| Crystal | Symmetry | Functional | Remark | Enthalpy of formation [eV per atom] |
|---|---|---|---|---|
| BaCaSr2Zn2Bi4 | Cm | PBEsol+D3(BJ) | doubtful: it includes the strain energy of another functional's geometry | -0.66 |